1. elementary step Rh(CH3C(O)CHC(CH2)O)(ads) → Rh(ads) + CH3C(O)CHC(CH2)O(ads) on the Rh(100) surface: optB88-vdW//rev-vdW-DF2 (remark: the same calculation in rev-vdW-DF2 missed its lab check; the barrier may be too low, as DFT didn't follow the whole path; an earlier saddle may be higher) activation barrier from the adsorbed reactant 0.96 eV
2. free-standing (-111) slab of monoclinic (P21/c) Hf0.5Zr0.5O2 with 6 cation layers, Hf and Zr in alternate planes, with 2 H2O taken up on each face, doped with 1 La for Hf and 1 interstitial H per 44 Å² cell, dopants in the outermost cation layer at the face with the higher vacuum level before doping: r²SCAN+rVV10 (remark: this method missed its lab check) segregation energy from the film's middle (negative if favorable) -1.470 eV per La
3. amorphous In-Ga mixed oxide with a molar In-to-Ga ratio of 1:1, O atom (bonded to 1 In and 3 Ga at 1.94 to 2.18 Å), defect-free, melt-quenched sample 6: HSE06 on r²SCAN geometries (remark: such values missed their lab check; a learned potential made the glass) quadrupole coupling C_Q of ¹⁷O 2.18 MHz
4. W2N (ditungsten nitride) [I41/amd, no. 141], Mn_W center: optB86b-vdW on r²SCAN geometries (remark: not checked against measurements; the host's order may not be its lowest) solution energy (against bulk Mn and bulk W) -0.26 eV
5. Bi (bismuth) [R-3m, no. 166], cleavage along the (11-20) plane, A7-type, interlayer spacing of 2.27 Å at the cleavage plane: PBEsol on rescaled r²SCAN geometries (remark: not checked against measurements; may depend on the slab's thickness) relaxed work of separation (both faces together, in the 1×1 cell) 0.898 J/m²
6. amorphous In-Ga oxide (In:Ga = 2:1), O vacancy holding one H (charge 0; as H on metal; the missing O was bonded to 2 In and 2 Ga; nearest metals Ga at 1.9 Å, Ga at 2.1 Å, In at 2.2 Å, In at 2.6 Å and Ga at 3.4 Å): r2SCAN (remark: not checked against measurements; a learned potential made the glass; the structure isn't a minimum in HSE06; it may ionize in a larger cell; this form is never the stable one in HSE06) standard deviation of the whole ESR pattern from In, Ga and H hyperfine splittings 475.6 mT, standard deviation of the whole ESR pattern from In, Ga and H hyperfine splittings (without the nucleus that adds most) 37.4 mT, participation ratio of the spin (as a share of a cell of about 180 atoms) 0.042
7. Ta4N5 [I4/m], Cr on Ta's site: PBEsol on r²SCAN geometries (remark: not checked against measurements) solution energy (against bulk Cr and bulk Ta) 2.08 eV
8. ligand redistribution ScBr3(g) + SiF4(g) → ScBr2F(g) + SiBrF3(g): transition-state theory with Eckart tunneling on ωB97M-V//ωB97X-D3(BJ) (remark: not checked against measurements; part of the path wasn't followed, so the barrier may be higher) log10 of the rate constant in cm³ molecule⁻¹ s⁻¹ (100 °C, high-pressure limit) -15.7, log10 of the rate constant in cm³ molecule⁻¹ s⁻¹ (200 °C, high-pressure limit) -15.4, log10 of the rate constant in cm³ molecule⁻¹ s⁻¹ (300 °C, high-pressure limit) -15.2, log10 of the rate constant in cm³ molecule⁻¹ s⁻¹ (400 °C, high-pressure limit) -15.0